Computed values

crystal	symmetry	system	functional	average DOS within approximately ±0.2 eV of the Fermi level [states/eV per atom]
NbNi2Rh3Al2	P3m1	at the lattice parameters of NbNi2Cu3Al2	r2SCAN meta-GGA	0.628
Ag3In2	P-3m1	-	LDA+SOC	0.268